Calculated properties

- HfO2(001) (monoclinic, hydroxylated, bridging OH at 7.6 nm⁻²), C atom (in C11H24N3Zr; bonded to 3 H and N; one of 5 alike) of reacted ZrCp(NMe2)3 (turned into C11H24N3Zr (with H from the slab, on Hf and O)), areal coverage of 0.95 per square nanometer: PBEsol ΔSCF on r²SCAN+rVV10 geometries (remark: not checked against measurements; other products may be lower) C 1s core-level shift (CLS) referenced to C with 3 H and one N as bonded neighbors in an isolated ZrCp(NMe2)3 molecule -0.09 eV
- clean Ta(110), C atom (bonded to H and 2 C, and to 2 Ta of the surface; C-C 1.45 to 1.50 Å, C-surface Ta 2.35 to 2.42 Å) of intact adsorbed pyridine, areal coverage of 0.81 per square nanometer: RPBE ΔSCF on r²SCAN+rVV10 geometries (remark: not checked against measurements) core-level C 1s binding-energy shift (relative to C bonded to H and 2 C in gaseous pyridine, 1.39 and 1.39 Å from its heavy neighbours, after adding the adsorbate-free surface's work function) -1.69 eV
- H_fcc/Ru(0001) at θ_H = 1, C atom (in a molecule with no bond to the surface; bonded to 3 H and Si; one of 2 alike) of intact adsorbed SiMe2(NMe2)2, areal coverage of 0.99 per square nanometer: r²SCAN ΔSCF on r²SCAN+rVV10 geometries (remark: not checked against measurements; at best metastable, as a reacted form is lower; the hole is probably overscreened in this small cell; a charge-transfer final state, so the main line may lie higher) C 1s CLS (reference: C bonded to 3 H and Si in gaseous BDMADMS, adsorbate-free surface WF added) 0.09 eV, final-state (screening) part of the C 1s shift (relative to C bonded to 3 H and Si in gaseous SiMe2(NMe2)2, after adding the adsorbate-free surface's work function) -0.83 eV
- amorphous SiO2 with 4.1 OH per nm², C atom (in a molecule with no bond to the surface; bonded to O and Co; one of 6 alike) of intact adsorbed dicobalt hexacarbonyl tert-butylacetylene, coverage 0.69 per nm²: r²SCAN ΔSCF on r²SCAN+rVV10 geometries (remark: not checked against measurements; one small patch, and a learned potential made the glass; the surface is metastable, as it has a lower form; less sure, as electrons probably drifted into a level that the hole pulls down) core-level C 1s binding-energy shift (relative to C bonded to O and Co in gaseous CCTBA, a mean over 6 such atoms) -0.55 eV, final-state (screening) part of the C 1s shift (relative to C bonded to O and Co in gaseous CCTBA, a mean over 6 such atoms) -0.57 eV